Compound & Space group & Case & Method & Remark & Result \\
\hline
ordered Hf$_{0.5}$Zr$_{0.5}$O$_2$ & Pc & complex of an Al-for-Hf substitution and a Ta-for-Hf substitution, polar orthorhombic phase, Hf and Zr in alternate (001) planes, charge -1, spin 1/2, about C1 symmetry, nucleus: O with 1 Ta at 2.04 Å, 1 Zr at 2.12 Å and 1 Hf at 2.16 Å, 2.04 Å from the atom with the most spin & r2SCAN on HSE06 geometries & in a test radical the isotropic part was over 25% off the all-electron value & a$_{iso}$(¹⁷O) 0.02 MHz; axial component of the ¹⁷O hyperfine tensor, (A∥ − A$_{iso}$)/2 -3.03 MHz \\
H$_3$PO$_4$-facilitated reaction of water with SiH$_2$(OH)-SiH$_3$ (a silicon cluster model) that breaks the Si–Si bond in aqueous solution & - & 3 additional explicit water molecules, 1 M etchant, direct pathway without adduct formation & ωB97M-V/SMD//B3LYP-D4 & this method missed its lab check & electronic energy of the entrance-channel complex relative to the separated-reactant asymptote -38.8 kJ/mol; electronic energy of the transition state relative to the separated reactants (Si-O forms, Si-Si breaks and 3 H transfers) 56.3 kJ/mol; electronic energy change from the isolated reactants to the product complex -132.9 kJ/mol \\
cubic (zinc blende) Al$_{0.75}$Sc$_{0.25}$N with 4.17% cation substitution by Si and 4.17% anion substitution by C & - & no applied stress, one SQS realization with cell contents Al$_{34}$Sc$_{12}$Si$_2$C$_2$N$_{46}$ & r2SCAN+rVV10 & - & effective coordination number (ECN) of Al 4.0; average first-shell bond length of Al 1.911 Å; effective coordination number (ECN) of Sc 4.0; average first-shell bond length of Sc 2.067 Å; effective coordination number (ECN) of Si 4.0; average first-shell bond length of Si 1.811 Å \\
originally adsorbate-free (001) facet of anatase TiO$_2$ after an uptake of 5.5 HF per nm² & - & 1.28 nm² supercell & r2SCAN+rVV10 & a rebuilt layer, which a real surface needn't reach; the starting surface has a lower form & avg. Bader partial charge, added H on 1 O 0.64 e; d(H-O), mean for added H bonded to 1 O 0.977 Å \\
glassy CaMgSi$_2$O$_6$ & - & reaction Si-O + NH3 → Si-NH2 + H-O of one molecule with one Si-O bond, single site chosen for a low-energy product: bond length 1.65 Å, Si under attack bound to 4 O, departing O bound to 1 Si and 2 Mg with angles of 113° and 125° to that bond & transition-state theory on r2SCAN+rVV10 & not checked against measurements; a learned potential made the glass; other bonds change too; includes the molecule's move from another atom, where it may react more easily; no tunnelling or back reaction & log10 of the pre-exponential factor in s⁻¹ at 25 °C, including the zero-point contribution 13.0; log10 of the pre-exponential factor in s⁻¹ at 400 °C, including the zero-point contribution 12.5; log10 of the pre-exponential factor in s⁻¹ at 900 °C, including the zero-point contribution 12.3 \\
α-Ge & - & complex of an In substitutional and a S substitutional, at the measured lattice, charge 0, spin 1/2, about C3v symmetry, nucleus: Ge with 3 Ge at 2.45 Å and 1 S at 2.47 Å, with the most spin, mean of 3 alike & hybrid DFT (HSE06) & the cell is far too small for this state; sensitive to the k-mesh; the isotropic part lacks core polarization & isotropic hyperfine coupling A$_{iso}$ of the ⁷³Ge nucleus -55.2 MHz; ⁷³Ge axial hyperfine parameter b (defined by A∥ = a + 2b) -5.90 MHz \\
monoclinic HfO2 & P21/c & Nb on Hf's site next to Zr on Hf's site, charge 0, spin 1/2, about C1 symmetry, nucleus: O with 1 Nb at 2.00 Å and 2 Hf at 2.07 to 2.13 Å, 2.0 Å from the atom with the most spin & r2SCAN on HSE06 geometries & the sign means little, as η is near 1 & ¹⁷O quadrupolar coupling constant C$_Q$ 1.49 MHz \\
gaseous BMe2(NH2) & - & name: aminodimethylborane & binary-encounter-Bethe (BEB) theory on G0W0 levels//ωB97X-D3(BJ) & this method missed its lab check & maximum total EI cross section 11.2 Å² \\
corundum-type Ga$_2$O$_3$ & - & Cr-for-Ga substitution, defect conc. 1E20/cm³, zero charge, 3 unpaired e⁻ & PBEsol (partly with r2SCAN force constants) + T-matrix and Boltzmann transport & the same calculation in r2SCAN missed its lab check; leaves out scattering by the defect's spin or reorientation & mean phonon-defect scattering rate at 1.5 THz (force-constant perturbation only) 0.15 ns⁻¹; mean phonon-defect scattering rate at 2 THz (force-constant perturbation only) 0.47 ns⁻¹; mean phonon-defect scattering rate at 3 THz (force-constant perturbation only) 2.6 ns⁻¹; mean phonon-defect scattering rate at 4 THz (force-constant perturbation only) 11 ns⁻¹; mean phonon-defect scattering rate at 6 THz (force-constant perturbation only) 15 ns⁻¹; mean phonon-defect scattering rate at 8 THz (force-constant perturbation only) 17 ns⁻¹ \\
wurtzite GaN & - & complex of a B-for-Ga substitution and interstitial Ga, defect charge 0, Cs point symmetry & RPBE at r2SCAN's lattice & - & bond length r(B–N) in the defect centre 1.327 Å \\
reactant-side complex along the gas-phase abstraction path from Ta(CH$_3$O)$_5$ + CH$_3$ to Ta(CH$_3$O)$_4$(HCHO) + CH$_4$ & - & doublet spin state & PW6B95-D3(BJ)//ωB97X-D3(BJ) & not checked against measurements & ΔH(298 K) relative to separated reactants -7.6 kJ/mol \\
the reaction Ir(hfac)(CO)2* → Ir(CF3C(O)CC(CF3)O)(CO)2* + H* on Ir(211) precovered with 7.7 NH per nm² & - & 1.82 nm² cell, hfac: hexafluoroacetylacetonate & harmonic transition-state theory on optB88-vdW//rev-vdW-DF2 & the same calculation in rev-vdW-DF2 missed its lab check on clean surfaces' barriers; an adsorbed state may be short-lived; it may split as it lands; the barrier may be far too high, as the path may not begin at the reactant's lowest pose; may be too fast, as any rise to the separated fragments isn't counted & log10 k$_{fwd}$ (s⁻¹) at 200 °C -3.4; log10 k$_{fwd}$ (s⁻¹) at 300 °C -0.7; log10 k$_{fwd}$ (s⁻¹) at 400 °C 1.2 \\
Ti(N(CH3)2)3Cp adsorbed on Si-terminated C54-TiSi2(111) precovered with 13.2 H per nm² & - & supercell area of 1.82 nm² & optB88-vdW//rev-vdW-DF2 & the same calculation in rev-vdW-DF2 missed its lab check on clean surfaces; the search may have missed a lower arrangement of the layer; may include a further rebuilding of the surface; it binds differently on the clean surface & adsorption energy difference from the bare surface (positive if weaker) 0.44 eV \\
elementary step SiH$_2$F$_2$* + * → SiH$_2$F* + F* on Mo$_5$Si$_3$(110) with Si termination & - & - & rev-vdW-DF2 & not checked against measurements & Δ$_r$E for separately adsorbed species 0.00 eV \\
aqueous cleavage of the Si-Sb bond of Si(OH)3-SbH2 (a cluster model of antimony-doped silicon) by water & - & extra explicit H2O: 3, medium: pure water, mechanism: associative & LC-ωPBE-D3(BJ)/SMD//B3LYP-D4 & this method missed its lab check & overall free-energy barrier ΔG‡ (25 °C, largest climb from the reactants or any earlier minimum) 68.5 kJ/mol; base-10 logarithm of the per-bond Eyring rate (s⁻¹) in neat water at 25 °C 0.8 \\
Ge-for-W substitution in amorphous W$_{50}$Si$_{20}$N$_{30}$ & - & site-averaged & RPBE on r2SCAN geometries & not checked against measurements; a learned potential made the glass & energy of substitution with Ge and W chemical potentials taken from the bulk elements 1.36 eV \\
a single Si adatom on monolayer 1T-PtS2 & - & - & transition-state theory on rev-vdW-DF2 with r2SCAN+rVV10's prefactor & the same calculation in r2SCAN+rVV10 missed its lab check on barriers & single-path hopping rate in the most favourable direction at 25 °C 6.9e+08 s⁻¹; single-path hopping rate in the most favourable direction at 100 °C 4e+09 s⁻¹; single-path hopping rate in the most favourable direction at 250 °C 3e+10 s⁻¹; single-path hopping rate in the most favourable direction at 400 °C 9.1e+10 s⁻¹ \\
diffusion of N along the Ru(0001)–TiN(111) coincidence boundary, TiN being Ti-terminated & - & lattices matched 16:13 by surface cells, in-plane rotation 13.9°, TiN lattice strained to fit by 0.3% and 0.3% & DFT (r2SCAN) & this method missed its lab check; an idealized interface & Arrhenius activation energy for diffusion along [2$\bar{1}$$\bar{1}$0], including any point-defect formation term 2.56 eV; Arrhenius activation energy for diffusion along [01$\bar{1}$0], including any point-defect formation term 2.56 eV; change in diffusion activation energy from bulk to boundary (direction of lowest activation energy) 1.56 eV; difference between grain-boundary and bulk activation energies plus segregation energy (lowest-barrier direction) -1.47 eV \\
amorphous phase of In-Ga-Zn-O with 3:1:1 cation stoichiometry & - & In atom (bonded to 4 O; 3.70 Å from the defect) at an O vacancy (charge +2; the missing O was bonded to 2 In and 2 Zn; nearest metals Zn at 2.2 Å, In at 2.5 Å, Zn at 2.6 Å, In at 2.7 Å and Zn at 3.6 Å) & LAK on r2SCAN geometries & such values missed their lab check, which had only other elements; a learned potential made the glass & indium-115 quadrupolar coupling C_Q -142 MHz \\
pristine TiN(100) & - & one impact of a neutral 35 eV Ar atom, normal incidence, aimed 0.1 Å from the highest atom (N), path passing 0.10 Å from N at the top and 0.10 Å from Ti 2.2 Å below the top, slab at 0 K, depth below the host's highest atom (negative above) & r2SCAN molecular dynamics & one trajectory, not a mean & projectile's kinetic energy 37.2 fs into the simulation 0.49 eV; projectile's kinetic energy 63.5 fs into the simulation 1.58 eV; projectile's kinetic energy 100.1 fs into the simulation 3.71 eV; projectile's kinetic energy 113.6 fs into the simulation 6.43 eV; projectile's kinetic energy 124.9 fs into the simulation 7.24 eV; projectile's kinetic energy 146.8 fs into the simulation 7.27 eV \\
reaction NiCp(NO)* → Ni(NO)* + (Cp)* on Al/Ni-terminated NiAl(110) precovered with 3.0 (Cp) per nm² & - & supercell area of 1.64 nm² & RPBE//rev-vdW-DF2 & a lower path may have been missed; only an estimate, as no saddle converged & E$_{TS}$ − E(gas-phase reactant) 2.36 eV \\
amorphous In-Zn oxide (In:Zn = 5:1) & - & Zn atom (bonded to 5 O; 3.72 Å from the defect) at an O vacancy (charge +2; the missing O was bonded to 4 In; nearest metals In at 2.3 Å, In at 2.7 Å, In at 2.7 Å, In at 2.8 Å and In at 3.4 Å) & HSE06 on r2SCAN geometries & such values missed their lab check; a learned potential made the glass & ⁶⁷Zn quadrupolar coupling constant C_Q 12.3 MHz \\
CH3CH2O adsorbed on Ru(0001) precovered with 2.0 CH2CHCHCH2 per nm² & - & 1.02 nm² cell & r2SCAN+rVV10//rev-vdW-DF2 & the same calculation in rev-vdW-DF2 missed its lab check on clean surfaces & reaction energy to form it from the gases CH$_4$, H$_2$O and H$_2$ 0.96 eV; adsorption energy difference from the bare surface (positive if weaker) 0.24 eV \\
pristine Pt(111) & - & ordered monolayer of the phosphonic acid C11H25O3P (R-PO(OH)2 → RPO3H* + ½ H2, R = undecyl), areal density 3.75 nm⁻², 1-molecule supercell & BEEF-vdW on rev-vdW-DF2 geometries & this kind of calculation missed its lab check; such changes were mostly too negative & ΔΦ -1.53 eV \\